{"formula": "ordered Hg₀.₈Zn₀.₂Se", "sg": "I-4m2, No. 119", "case": "silver at the zinc position (AgZn), 1 of 5 replaced", "xc": "r2SCAN meta-GGA", "remark": "doubtful", "cell spin magnetic moment [μ_B]": 0.499, "highest spin moment of any atom [μ_B]": 0.066}